DFT results

amorphous Ta2O5 with 4.7 OH per nm², reaction O-H* + Ru(EtCp)2 → O-Ru(EtCp)* + EtCpH (Ru(EtCp)2 = bis(ethylcyclopentadienyl)ruthenium) at a full inhibitor layer of ethanol (bound by EtOH + OH* → C2H5O* + H2O; 4.7 per nm²), less one molecule per cell,, 1.27 nm² cell | r2SCAN+rVV10 (remark: not checked against measurements; one patch of a glass that a learned potential made; the slab has a lower form) | energy change of reaction from isolated reactants to adsorbed products: 0.53 eV | ΔE<sub>r</sub> for non-interacting reactants going to non-interacting products: 1.24 eV